α-cristobalite SiO₂(101) terminated by 4.9 non-geminal single silanol groups per nm², reaction O-Mo(NtBu)2(NMe2)* + H2O + H2O → O-Mo(NtBu)2(OH)* + HNMe2 + H2O (co-reactant's ligand exchange; following O-H* + Mo(NtBu)2(NMe2)2 → O-Mo(NtBu)2(NMe2)* + HNMe2; the grafted Mo is bonded to one O of the surface), 1.63 nm² supercell by ωB97M-V//r2SCAN+rVV10 (remark: not checked against measurements) → adsorption energy of both molecules together, before reaction, negative if bound -0.68 eV, E_rxn (separated products vs. separated reactants) 0.22 eV, reaction energy at the most stable site found, from separated reactants to separated products -0.05 eV, reaction energy from separated reactants to adsorbed products, before desorption -1.42 eV, total E_des of the two product gases 1.63 eV